Computed values

- CaBe2Ge2-type SmNi2As2: r²SCAN with the coupling to phonons Sommerfeld constant from r2SCAN with any spin-orbit coupling correction included 5.69 mJ/(mol K²)